TiRuRhGa [F-43m] / r²SCAN / per-atom electron population of the occupied Ga(4s) states: 1.1 / normalized first moment of the occupied Ga 4s projected density of states about E_F: -7.84 eV / per-atom electron population of the occupied Ga(4p) states: 2.3 / normalized first moment of the occupied Ga 4p projected density of states about E_F: -4.15 eV
ScHf2Fe4Ge4 [Immm] / r²SCAN / per-atom electron population of the occupied Sc(3d) states: 1.9 / normalized first moment of the occupied Sc 3d projected density of states about E_F: -2.19 eV / per-atom electron population of the occupied Hf(5d) states: 3.2 / normalized first moment of the occupied Hf 5d projected density of states about E_F: -2.72 eV / per-atom electron population of the occupied Fe(3d) states: 6.8 / normalized first moment of the occupied Fe 3d projected density of states about E_F: -2.55 eV
BaK₂MnO₈V₂ [#164] / r2SCAN+U / per-atom electron population of the occupied K(3p) states: 5.9 / normalized first moment of the occupied K 3p projected density of states about the VBM: -12.20 eV / per-atom electron population of the occupied Ba(5p) states: 5.9 / normalized first moment of the occupied Ba 5p projected density of states about the VBM: -11.42 eV / per-atom electron population of the occupied Mn(3d) states: 5.1 / normalized first moment of the occupied Mn 3d projected density of states about the VBM: -2.04 eV
BaCaMgSe₃ [#63] / r2SCAN+rVV10 / per-atom electron population of the occupied Ba(5p) states: 6.0 / normalized first moment of the occupied Ba 5p projected density of states about the VBM: -12.44 eV / per-atom electron population of the occupied Se(4p) states: 5.4 / normalized first moment of the occupied Se 4p projected density of states about the VBM: -1.47 eV
Al₂Co₁₅La₂ [#166] / r²SCAN / per-atom electron population of the occupied La(5d) states: 2.6 / normalized first moment of the occupied La 5d projected density of states about E_F: -2.68 eV / per-atom electron population of the occupied La(4f) states: 0.2 / normalized first moment of the occupied La 4f projected density of states about E_F: -1.75 eV / per-atom electron population of the occupied Co(3d) states: 7.8 / normalized first moment of the occupied Co 3d projected density of states about E_F: -2.59 eV
BLa₂Pd₆ [#166] / r²SCAN / per-atom electron population of the occupied B(2p) states: 2.5 / normalized first moment of the occupied B 2p projected density of states about E_F: -4.16 eV
Mo₄Na₅O₁₆Y [#88] / r²SCAN / per-atom electron population of the occupied Y(4d) states: 1.1 / normalized first moment of the occupied Y 4d projected density of states about the VBM: -2.76 eV / per-atom electron population of the occupied Mo(4d) states: 3.4 / normalized first moment of the occupied Mo 4d projected density of states about the VBM: -3.58 eV / per-atom electron population of the occupied O(2p) states: 4.8 / normalized first moment of the occupied O 2p projected density of states about the VBM: -1.84 eV
Ir₃ScZr₂ [#164] / r²SCAN / per-atom electron population of the occupied Sc(3d) states: 1.8 / normalized first moment of the occupied Sc 3d projected density of states about E_F: -3.27 eV / per-atom electron population of the occupied Zr(4d) states: 3.0 / normalized first moment of the occupied Zr 4d projected density of states about E_F: -3.63 eV / per-atom electron population of the occupied Ir(5d) states: 8.0 / normalized first moment of the occupied Ir 5d projected density of states about E_F: -3.44 eV
Ho₅S₇ [#12] / r²SCAN / per-atom electron population of the occupied Ho(5d) states: 1.9 / per-atom electron population of the occupied S(3p) states: 4.7 / normalized first moment of the occupied S 3p projected density of states about E_F: -4.51 eV
Ni₂RhW [#119] / r²SCAN / per-atom electron population of the occupied W(5d) states: 4.9 / normalized first moment of the occupied W 5d projected density of states about E_F: -3.53 eV / per-atom electron population of the occupied Ni(3d) states: 8.8 / normalized first moment of the occupied Ni 3d projected density of states about E_F: -2.13 eV / per-atom electron population of the occupied Rh(4d) states: 8.2 / normalized first moment of the occupied Rh 4d projected density of states about E_F: -3.51 eV
AlHO₃Sr₂ [#107] / r²SCAN / per-atom electron population of the occupied Al(3p) states: 0.7 / normalized first moment of the occupied Al 3p projected density of states about the VBM: -3.78 eV / per-atom electron population of the occupied O(2p) states: 5.3 / normalized first moment of the occupied O 2p projected density of states about the VBM: -2.23 eV / per-atom electron population of the occupied H(1s) states: 1.5 / normalized first moment of the occupied H 1s projected density of states about the VBM: -1.81 eV
Ga₅PtSc₆ [#65] / r²SCAN / per-atom electron population of the occupied Sc(3d) states: 1.9 / normalized first moment of the occupied Sc 3d projected density of states about E_F: -2.30 eV / per-atom electron population of the occupied Pt(5d) states: 8.9 / normalized first moment of the occupied Pt 5d projected density of states about E_F: -3.91 eV / per-atom electron population of the occupied Ga(4s) states: 1.2 / normalized first moment of the occupied Ga 4s projected density of states about E_F: -6.87 eV
K₂Se₃Zr [#63] / r2SCAN+rVV10 / per-atom electron population of the occupied K(3p) states: 6.0 / normalized first moment of the occupied K 3p projected density of states about the VBM: -13.67 eV / per-atom electron population of the occupied Zr(4d) states: 2.7 / per-atom electron population of the occupied Se(4p) states: 4.8 / normalized first moment of the occupied Se 4p projected density of states about the VBM: -1.82 eV
Cl₆MnNaRb₃ [#166] / r2SCAN+U+rVV10 / per-atom electron population of the occupied Rb(4p) states: 6.0 / normalized first moment of the occupied Rb 4p projected density of states about the VBM: -9.70 eV / per-atom electron population of the occupied Mn(3d) states: 5.2 / normalized first moment of the occupied Mn 3d projected density of states about the VBM: -2.72 eV / per-atom electron population of the occupied Cl(3p) states: 5.7 / normalized first moment of the occupied Cl 3p projected density of states about the VBM: -1.94 eV
Br₄LiTi [#10] / r2SCAN+U+rVV10 / per-atom electron population of the occupied Ti(3d) states: 2.5 / normalized first moment of the occupied Ti 3d projected density of states about the VBM: -1.95 eV / per-atom electron population of the occupied Br(4p) states: 5.5 / normalized first moment of the occupied Br 4p projected density of states about the VBM: -2.39 eV
Ir₅La [#191] / r²SCAN / per-atom electron population of the occupied La(5d) states: 2.2 / normalized first moment of the occupied La 5d projected density of states about E_F: -2.96 eV / per-atom electron population of the occupied La(4f) states: 0.2 / normalized first moment of the occupied La 4f projected density of states about E_F: -1.76 eV / per-atom electron population of the occupied Ir(5d) states: 7.9 / normalized first moment of the occupied Ir 5d projected density of states about E_F: -2.98 eV
NaP₂ [#12] / r²SCAN / per-atom electron population of the occupied P(3p) states: 3.6 / normalized first moment of the occupied P 3p projected density of states about the VBM: -3.88 eV
Ga₃RhY₃ [#12] / r²SCAN / per-atom electron population of the occupied Y(4d) states: 1.9 / normalized first moment of the occupied Y 4d projected density of states about E_F: -1.83 eV / per-atom electron population of the occupied Rh(4d) states: 8.3 / normalized first moment of the occupied Rh 4d projected density of states about E_F: -2.40 eV / per-atom electron population of the occupied Ga(4s) states: 1.1 / normalized first moment of the occupied Ga 4s projected density of states about E_F: -6.39 eV
CaIn₄Zn [#63] / r²SCAN / per-atom electron population of the occupied Zn(3d) states: 10 / normalized first moment of the occupied Zn 3d projected density of states about E_F: -8.04 eV / per-atom electron population of the occupied In(5s) states: 1.3 / normalized first moment of the occupied In 5s projected density of states about E_F: -5.35 eV / per-atom electron population of the occupied In(5p) states: 2.3 / normalized first moment of the occupied In 5p projected density of states about E_F: -3.29 eV
PaWO4 [I-4m2] / r2SCAN+U / per-atom electron population of the occupied Pa(6d) states: 1.5 / normalized first moment of the occupied Pa 6d projected density of states about the VBM: -5.52 eV / per-atom electron population of the occupied Pa(5f) states: 1.5 / normalized first moment of the occupied Pa 5f projected density of states about the VBM: -3.70 eV / per-atom electron population of the occupied W(5d) states: 3.9 / normalized first moment of the occupied W 5d projected density of states about the VBM: -2.90 eV
Ag₂ErIn [#225] / r²SCAN / per-atom electron population of the occupied In(5p) states: 2.7 / normalized first moment of the occupied In 5p projected density of states about E_F: -2.59 eV
NNi₂V₄ [#227] / r²SCAN / per-atom electron population of the occupied V(3d) states: 3.9 / normalized first moment of the occupied V 3d projected density of states about E_F: -2.13 eV / per-atom electron population of the occupied Ni(3d) states: 8.8 / normalized first moment of the occupied Ni 3d projected density of states about E_F: -2.65 eV / per-atom electron population of the occupied N(2p) states: 4.1 / normalized first moment of the occupied N 2p projected density of states about E_F: -6.09 eV
Ag₅GaPd₂ [#55] / r²SCAN / per-atom electron population of the occupied Ga(4p) states: 2.3 / normalized first moment of the occupied Ga 4p projected density of states about E_F: -3.69 eV
Au₃Y₂Zn₂ [#63] / r²SCAN / per-atom electron population of the occupied Y(4d) states: 2.2 / normalized first moment of the occupied Y 4d projected density of states about E_F: -2.69 eV / per-atom electron population of the occupied Au(5d) states: 9.6 / normalized first moment of the occupied Au 5d projected density of states about E_F: -5.19 eV / per-atom electron population of the occupied Zn(3d) states: 10 / normalized first moment of the occupied Zn 3d projected density of states about E_F: -7.57 eV